DFT results

[r2SCAN meta-GGA] As1 Ca1 F1 Zn1 (space group No. 129), T = 300 K: lattice thermal conductivity κL of an individual 100 nm crystallite along the a axis = 3.5 W/(m·K), single-grain lattice thermal conductivity κl (b axis, 100 nm grain) = 3.5 W/(m·K), lattice contribution to the thermal conductivity along c within one grain of size 100 nm = 1.3 W/(m·K)
[r²SCAN+rVV10] As2 Te5 (space group No. 12), T = 600 K (remark: metallic, and in good metals electrons carry most of the heat; the lattice part leaves out scattering by electrons, so may be too high): lattice thermal conductivity κL of an individual 100 nm crystallite along the a axis = 0.36 W/(m·K), single-grain lattice thermal conductivity κl (b axis, 100 nm grain) = 1.2 W/(m·K), lattice contribution to the thermal conductivity along c within one grain of size 100 nm = 0.36 W/(m·K)